Calculated properties

MgAl2 in Fd-3m | DFT (r2SCAN) | r2SCAN logarithmically averaged phonon energy ħω_log 22.2 meV | λ_L (clean limit, r2SCAN) 29 nm | intrinsic coherence length ξ_0 from r²SCAN 1856 nm | λ_ep⟨(ħω)²⟩ with the r²SCAN functional 295 meV²
Tb3Al in P6_3/mmc | DFT (r2SCAN) | r2SCAN logarithmically averaged phonon energy ħω_log 7.6 meV | λ_L (clean limit, r2SCAN) 85 nm | intrinsic coherence length ξ_0 from r²SCAN 48 nm | relative width of the superconducting gap distribution on the Fermi surface (r2SCAN functional) 25 % | λ_ep⟨(ħω)²⟩ with the r²SCAN functional 99 meV²
Ba6IrAu in R3 | DFT (r2SCAN) | r2SCAN logarithmically averaged phonon energy ħω_log 5.5 meV | electron–phonon coupling constant times mean square phonon energy 6 meV²
Nb4C3O2 in R-3m | DFT (r2SCAN) | r2SCAN logarithmically averaged phonon energy ħω_log 21.0 meV | λ_L (clean limit, r2SCAN) 91 nm | intrinsic coherence length ξ_0 from r²SCAN 5 nm | relative width of the superconducting gap distribution on the Fermi surface (r2SCAN functional) 23 % | λ_ep⟨(ħω)²⟩ with the r²SCAN functional 1659 meV²
Nb4SnTe in P4mm | DFT (r2SCAN) | r2SCAN logarithmically averaged phonon energy ħω_log 11.2 meV | λ_L (clean limit, r2SCAN) 71 nm | intrinsic coherence length ξ_0 from r²SCAN 72 nm | relative width of the superconducting gap distribution on the Fermi surface (r2SCAN functional) 104 % | λ_ep⟨(ħω)²⟩ with the r²SCAN functional 183 meV² | thermodynamic critical field H_c at 0 K 50 mT
Ti2NbWC4 in P2/m | DFT (r2SCAN) | r2SCAN logarithmically averaged phonon energy ħω_log 25.1 meV | λ_L (clean limit, r2SCAN) 50 nm | intrinsic coherence length ξ_0 from r²SCAN 35 nm | relative width of the superconducting gap distribution on the Fermi surface (r2SCAN functional) 40 % | λ_ep⟨(ħω)²⟩ with the r²SCAN functional 1449 meV² | depairing current density J_d of the defect-free crystal 116 MA/cm²
Zr8N7 in Fm-3m | DFT (r2SCAN) | r2SCAN logarithmically averaged phonon energy ħω_log 28.9 meV | λ_L (clean limit, r2SCAN) 69 nm | superconducting coherence length in the clean limit 38 nm | relative width of the superconducting gap distribution on the Fermi surface (r2SCAN functional) 53 % | λ_ep⟨(ħω)²⟩ with the r²SCAN functional 990 meV²
LaNiGa2 in C2/m | DFT (r2SCAN) | r2SCAN logarithmically averaged phonon energy ħω_log 10.0 meV | λ_L (clean limit, r2SCAN) 79 nm | intrinsic coherence length ξ_0 from r²SCAN 55 nm | relative width of the superconducting gap distribution on the Fermi surface (r2SCAN functional) 79 % | λ_ep⟨(ħω)²⟩ with the r²SCAN functional 141 meV²
AgIr3O8 in C2/m | DFT (r2SCAN) | r2SCAN logarithmically averaged phonon energy ħω_log 34.6 meV | λ_ep⟨(ħω)²⟩ with the r²SCAN functional 580 meV²
Zr2TaNb6Pb in P4/mmm | DFT (r2SCAN) | r2SCAN logarithmically averaged phonon energy ħω_log 11.0 meV | λ_L (clean limit, r2SCAN) 56 nm | intrinsic coherence length ξ_0 from r²SCAN 23 nm | relative width of the superconducting gap distribution on the Fermi surface (r2SCAN functional) 41 % | λ_ep⟨(ħω)²⟩ with the r²SCAN functional 263 meV² | depairing current density J_d of the defect-free crystal 141 MA/cm²
ordered CuSn0.75Ge0.25 in P-6m2 | DFT (r2SCAN) | r2SCAN logarithmically averaged phonon energy ħω_log 10.4 meV | λ_L (clean limit, r2SCAN) 30 nm | intrinsic coherence length ξ_0 from r²SCAN 2750 nm | λ_ep⟨(ħω)²⟩ with the r²SCAN functional 74 meV²
Li3CaB6C6 in P-31m | DFT (r2SCAN) | r2SCAN logarithmically averaged phonon energy ħω_log 60.0 meV | λ_L (clean limit, r2SCAN) 84 nm | intrinsic coherence length ξ_0 from r²SCAN 10 nm | relative width of the superconducting gap distribution on the Fermi surface (r2SCAN functional) 138 % | λ_ep⟨(ħω)²⟩ with the r²SCAN functional 5051 meV²
Hf4TeS in P-3m1 | DFT (r2SCAN) | r2SCAN logarithmically averaged phonon energy ħω_log 12.4 meV | electron–phonon coupling constant times mean square phonon energy 60 meV²
LiLaMg2 in F-43m | DFT (r2SCAN) | r2SCAN logarithmically averaged phonon energy ħω_log 11.2 meV | electron–phonon coupling constant times mean square phonon energy 50 meV²
orthorhombic tungsten monophosphide | DFT (r2SCAN) | r2SCAN logarithmically averaged phonon energy ħω_log 19.2 meV | λ_L (clean limit, r2SCAN) 65 nm | intrinsic coherence length ξ_0 from r²SCAN 344 nm | relative width of the superconducting gap distribution on the Fermi surface (r2SCAN functional) 41 % | λ_ep⟨(ħω)²⟩ with the r²SCAN functional 294 meV²
MgInSe2 in P4/mmm | DFT (r2SCAN) | r2SCAN logarithmically averaged phonon energy ħω_log 11.7 meV | λ_L (clean limit, r2SCAN) 53 nm | intrinsic coherence length ξ_0 from r²SCAN 255 nm | relative width of the superconducting gap distribution on the Fermi surface (r2SCAN functional) 62 % | λ_ep⟨(ħω)²⟩ with the r²SCAN functional 120 meV²